formula, space group, case, theory, result
RbCrV2O7 (1 0 0), "P2/c, no. 13", "outermost layer a half layer of Rb, subsurface O", r2SCAN+U, outer atoms move out from slab middle (Rb) -0.40 Å
alpha-yttrium trialuminide (10-11), -, "outermost layer 2 Al, subsurface Y", r2SCAN, outer atoms move out from slab middle (Al) -0.14 Å
Ti3B4, Immm, "(011) surface, ending in half a plane of Ti over Ti and B", r2SCAN, outer atoms move out from slab middle (Ti) -0.17 Å
1T-silicon ditelluride (10-11), -, "outermost layer Te, subsurface Si", r2SCAN+rVV10, outer atoms move out from slab middle (Te) 0.86 Å
cobalt ditelluride (0001), "P-3m1, no. 164", "outermost layer Te, subsurface Co", r2SCAN+rVV10, outer atoms move out from slab middle (Te) 0.04 Å
Sr8Bi4OF2 (1 0 1), "I4/mmm, no. 139", "outermost layer a half layer of SrO, subsurface Sr", r2SCAN+rVV10, outer atoms move out from slab middle (Sr) 0.08 Å; outer atoms move out from slab middle (O) -0.10 Å
AuGaO2 (01-15), "R-3m, no. 166", "outermost layer a half layer of Au, subsurface O", r2SCAN, outer atoms move out from slab middle (Au) -0.23 Å
SrMnSbF, P4/nmm, "(110) surface, ending in half a plane of MnF over SrSb", r2SCAN, outer atoms move out from slab middle (Mn) -0.19 Å; outer atoms move out from slab middle (F) -0.36 Å
face-centered cubic platinum (1 1 0), -, "outermost layer a half layer of Pt, subsurface Pt", r2SCAN, outer atoms move out from slab middle (Pt) -0.25 Å
ScRe2O6 (0 0 1), "P21/c, no. 14", "outermost layer O, subsurface O and Re", r2SCAN, outer atoms move out from slab middle (O) 0.14 Å
SrLaCuSe3 (0 0 1), "Cmcm, no. 63", "outermost layer a half layer of SrCuSe, subsurface Se", r2SCAN+rVV10, outer atoms move out from slab middle (Cu) -0.35 Å; outer atoms move out from slab middle (Sr) -0.83 Å; outer atoms move out from slab middle (Se) 0.08 Å
BaCa2Si3O9, P-1, "(100) surface, ending in O over O and O", r2SCAN, outer atoms move out from slab middle (O) -0.24 Å
Hf4NbC4 (1 0 1), "I4/m, no. 87", "outermost layer Hf, subsurface C, Hf and C", r2SCAN, outer atoms move out from slab middle (Hf) -0.15 Å
CaMg(AsO4)F (1 1 0), "C2/c, no. 15", "outermost layer O, subsurface CaAsO", r2SCAN, outer atoms move out from slab middle (O) -0.58 Å
BaPd2P2 (1 0 1), "P4/mmm, no. 123", "outermost layer a half layer of Pd, subsurface P", r2SCAN, outer atoms move out from slab middle (Pd) -0.17 Å
Sr6Al7O16F (1 1 0), "I-42d, no. 122", "outermost layer O (out of AlO), subsurface a half layer of Al2O4, Al, O, SrO2, Al (out of AlO) and Sr", r2SCAN, outer atoms move out from slab middle (O) -1.31 Å
ordered Hf0.75Zr0.25O2 (1 0 -2), "P-1, no. 2", "outermost layer 4 O, subsurface 2 O", r2SCAN, outer atoms move out from slab middle (O) -0.08 Å
La3Si3Cl2 (5 1 -2), "C2/m, no. 12", "outermost layer Cl (out of SiCl), subsurface Si (out of SiCl) and La2Si2Cl", r2SCAN+rVV10, outer atoms move out from slab middle (Cl) -0.06 Å
GdCuO2 (10-12), "P63/mmc, no. 194", "outermost layer a half layer of O, subsurface a half layer of O and CuO", r2SCAN, outer atoms move out from slab middle (O) -0.31 Å
KBiP2S6 (1 0 0), "P21, no. 4", "outermost layer S, subsurface S", r2SCAN, outer atoms move out from slab middle (S) -0.05 Å
FeAl6 (1 1 0), "Cmcm, no. 63", "outermost layer Al, subsurface 2 Al", r2SCAN, outer atoms move out from slab middle (Al) -0.12 Å
ordered Sr0.8Ca0.2O (1 1 0), "I4/m, no. 87", "outermost layer SrO, subsurface SrO and CaO", r2SCAN, outer atoms move out from slab middle (O) -0.15 Å; outer atoms move out from slab middle (Sr) -0.09 Å
D8m Cr5Si3 (1 0 1), -, "outermost layer Cr, subsurface Si", r2SCAN, outer atoms move out from slab middle (Cr) -0.21 Å
Sr3CuIrO6 (0 1 0), "C2/c, no. 15", "outermost layer Sr2O2, subsurface Sr", r2SCAN, outer atoms move out from slab middle (Sr) -0.15 Å; outer atoms move out from slab middle (O) -0.02 Å
AgCuGeSe3 (0 1 0), "Cc, no. 9", "outermost layer a half layer of Ag2Se2, subsurface CuGe", r2SCAN, outer atoms move out from slab middle (Se) 0.23 Å; outer atoms move out from slab middle (Ag) -0.67 Å
2H-niobium diselenide (0001), -, "outermost layer Se, subsurface Nb", r2SCAN+rVV10, outer atoms move out from slab middle (Se) 0.01 Å
PrOsPO (1 0 0), "P4/nmm, no. 129", "outermost layer PrOsPO, subsurface PrOsPO", r2SCAN, outer atoms move out from slab middle (Pr) -0.10 Å; outer atoms move out from slab middle (Os) -0.17 Å; outer atoms move out from slab middle (P) -0.03 Å; outer atoms move out from slab middle (O) 0.07 Å
potassium orthostannate (1 0 1), "P-1, no. 2", "outermost layer K, subsurface K and O", r2SCAN, outer atoms move out from slab middle (K) -0.08 Å
rocksalt tin telluride (1 1 1), -, "outermost layer a half layer of Te, subsurface Sn", r2SCAN+rVV10, outer atoms move out from slab middle (Te) 0.16 Å
titanite (calcium titanium silicate), "C2/c, no. 15", "(1 1 0) surface, outermost layer O, subsurface CaSiO", r2SCAN, outer atoms move out from slab middle (O) -0.35 Å
CoSbS, P213, "(210) surface, ending in Co over Sb2S2", r2SCAN, outer atoms move out from slab middle (Co) -1.28 Å
Ca3Cr3(PO4)4 (1 0 0), "P-1, no. 2", "outermost layer Ca, subsurface O", r2SCAN+U, outer atoms move out from slab middle (Ca) -0.30 Å